Calculated properties

| Crystal | Space group | Case | Theory | Result |
|---|---|---|---|---|
| Pt₄Pd | C2/m | uniaxial strain ε = -0.5% along [010] | r2SCAN meta-GGA | volume 15 Å³ per atom |
| LuMn2Ge2 | I4/mmm | - | LAK | net magnetic moment 1.5 μB per atom |
| InB₆Sb₇ | R3 | - | HSE06 hybrid DFT | mean electron effective mass 0.30 electron masses |
| VTiO₃ | R3c | - | r2SCAN meta-GGA | lattice constant a 5.035 Å; lattice constant c 14.04 Å; density 4.745 g/cm³; mean distance to the nearest neighbour 1.952 Å |
| Al₃PtW₂ | R3̄m | - | r2SCAN+SOC | density of states within about 0.2 eV of the Fermi level 0.493 states/eV per atom |
| CoRh₂As | I4/mmm | - | PBEsol+SOC | net magnetic moment 0.5 μB per atom |
| TlFeO₃ | R3̄ | under +2.25% shear between [11̄00] and [112̄0] | AK13 | largest spin moment on one atom 2.419 μB |
| Y4AuZn | P4/mmm | +1.2% biaxial strain in the (001) plane | BEEF-vdW | volume 27 Å³ per atom |
| IrFeAs | P6̄2m | - | TM | density of states within about 0.2 eV of the Fermi level 0.540 states/eV per atom; spin polarisation near the Fermi level -58.54 %; largest spin moment on one atom 2.368 μB |
| CsCr5Te8 | C2/m | at 0.5 GPa | PET-OMat-S (machine-learned potential) | volume 28 Å³ per atom |
| NbP2 | P6/mmm | - | MS-B86bl | volume 15 Å³ per atom |
| Al₂GeSe | I4̄2d | under an applied pressure of 4 GPa | GW (G0W0 from HSE06) | theoretical band gap 1.9 eV |